First-principles data

According to BEEF-vdW, the (010) surface of Sr2PtZn [P21/m] (8.8 Å film) (remark: doubtful: it includes the strain energy of another functional's geometry) has a surface energy of 0.57 J/m2.
According to r2SCAN+rVV10, the Al₆Ga₂Co (101̄0) surface [P6̄2m, no. 189] (11.8 Å thick layer) has a surface energy of 1.14 J/m2.
At the DFT-PBEsol level, the Ni₂Co₄Fe (112̄0) surface [R3m, no. 160] (6.1 Å thick layer) shows a surface energy of 2.82 J/m2.
At the DFT (LDA) level, the BiInS₂ (100) surface [P2₁/m, no. 11] (12.5 Å thick layer) (remark: doubtful: it includes the strain energy of another functional's geometry) shows a surface energy of 0.37 J/m2.
According to DFT-r2SCAN, the (010) surface of ZrSSe [Pnma] (5.8 Å film) has a surface energy of 0.91 J/m2.
At the MACE-MPA-0 (machine-learned potential) level, the (11-20) surface of CoAu3Al6 [P3m1] (8.5 Å film) shows a surface energy of 1.05 J/m2.
At the DFT-PBEsol level, the (110) surface of SrLaCoH6 [F-43m] (10.3 Å film) shows a surface energy of 0.84 J/m2.
At the DFT-PBEsol level, the (001) surface of In2Sn [C2/m] (13.0 Å film) shows a surface energy of 0.46 J/m2.
According to SevenNet-l3i5 (machine-learned potential), the (010) surface of Bi2InO4F [C2/m] (8.5 Å film) has a surface energy of 0.84 J/m2.
According to WC, the Ba₂Si (010) surface [Pnma, no. 62] (10.5 Å thick layer) (remark: doubtful: it includes the strain energy of another functional's geometry) has a surface energy of 0.62 J/m2.
At the HISS level, the AlLiRb₂H₆ (110) surface [Fm3̄m, no. 225] (8.4 Å thick layer) (remark: doubtful: it includes the strain energy of another functional's geometry) shows a surface energy of 0.37 J/m2.
According to r2SCAN+SOC, the Ca₄Sr₃Ba₂ (100) surface [C2/m, no. 12] (8.3 Å thick layer) (remark: doubtful: it includes the strain energy of another functional's geometry) has a surface energy of 0.47 J/m2.
According to DFT-r2SCAN, the PdV₂ (100) surface [P4/nmm, no. 129] (4.4 Å thick layer) has a surface energy of 2.37 J/m2.
At the DFT-PBEsol level, the BeNaP (112̄0) surface [P6̄m2, no. 187] (3.7 Å thick layer) shows a surface energy of 0.93 J/m2.
At the DFT-PBEsol level, the ZnLiKTe₂ (100) surface [C2/m, no. 12] (12.0 Å thick layer) shows a surface energy of 0.32 J/m2.
According to HISS, the Bi₂Ni₂HfMg (110) surface [I4̄2d, no. 122] (8.7 Å thick layer) (remark: doubtful: it includes the strain energy of another functional's geometry) has a surface energy of 1.28 J/m2.
At the DFT-r2SCAN level, the (100) surface of ZrMoO4 [Cmmm] (6.7 Å film) shows a surface energy of 0.98 J/m2.
At the SevenNet-l3i5 (machine-learned potential) level, the Ni₃Mo (101̄0) surface [P6₃/mmc, no. 194] (8.7 Å thick layer) shows a surface energy of 2.29 J/m2.
At the DFT-r2SCAN level, the Pd₄Te (110) surface [P4̄2₁c, no. 114] (15.2 Å thick layer) shows a surface energy of 0.77 J/m2.
According to DFT-HSE06, the PdIr₂Fe (112̄0) surface [R3̄m, no. 166] (8.1 Å thick layer) (remark: doubtful: it includes the strain energy of another functional's geometry) has a surface energy of 2.45 J/m2.
At the PET-MAD-S 1.6 (machine-learned potential) level, the AlPt₂ScCa (100) surface [I4̄m2, no. 119] (8.3 Å thick layer) shows a surface energy of 1.24 J/m2.
At the EAM (force field) level, the Mo₃Ti (110) surface [Fm3̄m, no. 225] (6.6 Å thick layer) shows a surface energy of 1.94 J/m2.
At the MACE-MPA-0+D3(BJ) (machine-learned potential) level, the TaBa₂RbO₅ (100) surface [Immm, no. 71] (6.1 Å thick layer) shows a surface energy of 0.88 J/m2.
At the DFT-PBEsol level, the (11-20) surface of CdZnSe2 [R3m] (8.3 Å film) shows a surface energy of 0.32 J/m2.
According to DFT-PBEsol, the AlCuCoTa (110) surface [F4̄3m, no. 216] (10.5 Å thick layer) has a surface energy of 2.34 J/m2.
At the HISS level, the (101) surface of HfTa5Mo4 [P4/mmm] (6.3 Å film) (remark: doubtful: it includes the strain energy of another functional's geometry) shows a surface energy of 3.19 J/m2.
According to r2SCAN+SOC, the Sc₃Sb₂Te (100) surface [C2/m, no. 12] (14.5 Å thick layer) has a surface energy of 0.52 J/m2.
According to HSE12, the GaMgAs (100) surface [C2, no. 5] (11.1 Å thick layer) (remark: doubtful: it includes the strain energy of another functional's geometry) has a surface energy of 0.51 J/m2.
According to DFT-HSE06, the Ru₆WTi₅ (001) surface [Immm, no. 71] (19.4 Å thick layer) (remark: doubtful: it includes the strain energy of another functional's geometry) has a surface energy of 2.61 J/m2.
At the HISS level, the Sr₆Sb₃O₂ (101) surface [I4/mmm, no. 139] (4.9 Å thick layer) (remark: doubtful: it includes the strain energy of another functional's geometry) shows a surface energy of 0.55 J/m2.
At the DFT-PBEsol level, the NaBC (112̄0) surface [P6₃/mmc, no. 194] (4.2 Å thick layer) shows a surface energy of 1.84 J/m2.
At the PET-OMat-S+D3(BJ) (machine-learned potential) level, the (100) surface of RhAsP [P21] (16.2 Å film) shows a surface energy of 1.44 J/m2.